First-principles data

1. Al$_{6}$P$_{2}$As$_{3}$Sb in Pmm2, no. 25, F$_{i}^{×}$ defect, 24-atom simulation cell, with respect to the elemental phases: r2SCAN meta-GGA formation energy -2.89 eV
2. Mg2In4Ga in P1, Sn substituting for In (site 8 of 8), 1 in 16: r2SCAN+rVV10 (remark: doubtful: it includes the strain energy of another functional's geometry) substitution energy E$_{sub}$ 0.09 eV